Computed values

- cubic Tl3VS4 (I-43m): DD-RSH-CAM with spin-orbit coupling calculated band gap 2.9 eV; vs experimental value: band gap 1.76 eV (cubic, photoconductivity)